Computed values

Crystal & Case & Method & Remark & ¹⁷O quadrupole coupling C_Q (eQV_zz/h) [MHz] \\
\hline
amorphous InGaZnO4 (cooled at 3 K/ps) & O atom (bonded to 2 Ga and 2 Zn; 3.14 Å from the defect) at an O vacancy holding two H (charge +2; as one H on metal and a hydroxyl; the missing O was bonded to 2 In, 1 Ga and 1 Zn; nearest metals Ga at 1.9 Å, Zn at 2.1 Å, In at 2.3 Å, In at 2.5 Å and Zn at 3.3 Å) & LAK on r2SCAN geometries & such values missed their lab check; a learned potential made the glass & 2.36 \\